{"formula": "orthorhombic MgZnO2", "sg": "Pmc21", "case": "calcium on the zinc site (Ca(Zn)), ordered phase of the alloy", "xc": "HSE06", "remark": "this charge state isn't settled", "nearest-neighbour Ca–O distance, charge state 0 [angstrom]": 2.17, "off-centre displacement of the Ca atom at charge 0 [angstrom]": 0.08}
{"formula": "ferroelectric lithium niobate", "case": "calcium on the niobium site (Ca(Nb))", "xc": "DD-RSH-CAM", "remark": "this charge state isn't settled", "nearest-neighbour Ca–O distance, charge state +3 [angstrom]": 2.18, "off-centre displacement of the Ca atom at charge +3 [angstrom]": 0.25, "nearest-neighbour Ca–O distance, charge state +1 [angstrom]": 2.20, "off-centre displacement of the Ca atom at charge +1 [angstrom]": 0.17, "nearest-neighbour Ca–O distance, charge state -3 [angstrom]": 2.20, "off-centre displacement of the Ca atom at charge -3 [angstrom]": 0.05}